Calculated properties

r²SCAN+D3(BJ)-ATM run on RbAlBrCl₅ (P1, No. 1) (remark: doubtful) finished: hole eff. mass (directional harmonic avg.) = 6.900 mₑ
SOGGA run on Sr₃Sc₄O₉ (R3, No. 146) (remark: doubtful) finished: hole eff. mass (directional harmonic avg.) = 3.612 mₑ